First-principles data

We ran r2SCAN with spin–orbit coupling on Sc6MnP2 [P-62m] and found that its μ₀M_spin is 0.10 T.
When Sc11Fe4 [Fm-3m] is calculated with r2SCAN with spin–orbit coupling, the μ₀M_spin is 0.08 T.